First-principles data

At the PBE+D3(BJ) level, the neutral tungsten vacancy in S2Se2TaW [P-6m2] (24-atom cell, from the pure elements) shows a ΔEf of 6.0 eV. At the rev-vdW-DF2 level, a neutral Mo-on-S antisite (site 3 of 4) in WMo3S8 [Pmm2] (24-atom cell, from the pure elements) shows a ΔEf of 5.3 eV. According to SevenNet-0 (machine-learned potential), the neutral scandium vacancy in Ge2SbScTe5 [P3m1] (36-atom cell, from the pure elements) (remark: doubtful: it includes the strain energy of another functional's geometry) has a ΔEf of 3.8 eV. At the PBE+D3(BJ) level, a neutral Te vacancy in ZrSeTe [P3m1] (27-atom cell, from the pure elements) shows a ΔEf of 2.6 eV. At the PET-MAD-S 1.6 (machine-learned potential) level, neutral interstitial xenon in Al2GaScSe6 [R3] (40-atom cell, from the pure elements) shows a ΔEf of 5.3 eV. According to DFT-PBE, a neutral zirconium antisite on the lithium site (next to 2 Cu, 2 Li, 6 Nb and 1 Zr) in CuLiNbZr [Pmm2] (32-atom cell, from the pure elements) has a ΔEf of 0.3 eV. According to SCAN, the neutral titanium vacancy in BSnTi2 [P6_3/mmc] (32-atom cell, from the pure elements) (remark: doubtful: it includes the strain energy of another functional's geometry) has a ΔEf of 5.5 eV. According to DFT (r2SCAN), the neutral silicon vacancy (next to 2 Ni, 4 Pt and 2 Si) in GeNi2Pt2Si3 [Pm] (32-atom cell, from the pure elements) (remark: doubtful: it includes the strain energy of another functional's geometry) has a ΔEf of 1.5 eV. At the DFT-PBE level, a neutral Nb-on-Ta antisite in TaNbO5 [Pm] (28-atom cell, from the pure elements) (remark: doubtful) shows a ΔEf of 0.6 eV. At the DFT-PBEsol level, a neutral O interstitial in KFeF3 [I4/mcm] (30-atom cell, from the pure elements) shows a ΔEf of -1.6 eV. At the PBE+D3 level, the neutral sulfur vacancy (site 6 of 7) in ordered SnS1.75Se0.25 [Pm] (24-atom cell, from the pure elements) shows a ΔEf of 1.6 eV. At the PET-OMat-S (machine-learned potential) level, the neutral nitrogen vacancy (next to 3 Al and 1 Ga) in AlGaIn2N4 [P3m1] (32-atom cell, from the pure elements) shows a ΔEf of 3.6 eV. According to MACE-MPA-0 (machine-learned potential), a neutral aluminum self-interstitial in Al5BP6 [Cm] (36-atom cell, from the pure elements) has a ΔEf of 0.4 eV. According to DFT (r2SCAN), the neutral oxygen vacancy (site 2 of 4) in GeO8Si2Sn [C2] (24-atom cell, from the pure elements) (remark: doubtful: it includes the strain energy of another functional's geometry) has a ΔEf of 3.7 eV. According to EAM (force field), a neutral lattice vacancy in aluminium [Fm-3m] (36-atom cell, from the pure elements) has a ΔEf of 0.7 eV. In experiments on Al (fcc, Fm-3m), the vacancy formation energy is 0.67 eV (weighted average of published experiments). According to PBE+D3(BJ), neutral interstitial oxygen in ordered Mo0.5W0.5S2 [P-6m2] (24-atom cell, from the pure elements) has a ΔEf of 1.7 eV.